{"compound": "L21 MnIr2Si", "method": "OFR2", "magnetization M [μB/atom]": 1.2}
{"compound": "hexagonal PuIr3B2", "space_group": "P6/mmm", "system": "+1.6% (0001) biaxial strain", "method": "r2SCAN+SOC", "magnetization M [μB/atom]": 0.8}
{"compound": "Mn4TaNbO9", "space_group": "P3c1", "system": "on the lattice of Mg4TaNbO9", "method": "r²SCAN", "magnetization M [μB/atom]": 1.3}
{"compound": "rhombohedral PuO", "space_group": "R-3m", "system": "uniaxial strain ε = +1.6% along [1-100]", "method": "r²SCAN", "magnetization M [μB/atom]": 0.0}
{"compound": "rhombohedral FeZnPb2O6", "space_group": "R3", "method": "LDA+U", "magnetization M [μB/atom]": 0.4}
{"compound": "tetragonal FeCo5Al4", "space_group": "P4/mmm", "system": "at 20 gigapascals", "method": "r²SCAN", "magnetization M [μB/atom]": 0.5}
{"compound": "tetragonal Au5Mn2Sb", "space_group": "I4/mmm", "method": "vdW-DF-cx", "magnetization M [μB/atom]": 0.0}
{"compound": "Mn13CoIr2", "space_group": "P4/mmm", "method": "vdW-DF2", "remark": "doubtful", "magnetization M [μB/atom]": 0.2}
{"compound": "La2TbAg", "space_group": "Imm2", "method": "HSE06", "remark": "not the ground state", "magnetization M [μB/atom]": 1.6}
{"compound": "Al2CoCu2", "space_group": "I4/mmm", "method": "vdW-DF", "magnetization M [μB/atom]": 0.1}
{"compound": "In2VF6", "space_group": "C2/m", "system": "spins alternating (001) planes", "method": "BEEF-vdW", "magnetization M [μB/atom]": 0.0}
{"compound": "monoclinic C4H12Br4CuN2", "space_group": "C2/c", "system": "at 6 gigapascals", "method": "MS0", "magnetization M [μB/atom]": 0.0}